Computed values

Within DFT (r2SCAN), Ag₂GaBS₄ (102) (I4̄, No. 82) (outermost layer 2 S, subsurface Ag₂GaBS, from the bulk band edges) is found to have an ionization potential of 5.96 eV.
Within hybrid DFT (HSE06), BaLaAgSe₃ (130) (Cmcm, No. 63) (outermost layer Ag, subsurface BaSe, from the bulk band edges) is found to have an ionization potential of 4.78 eV.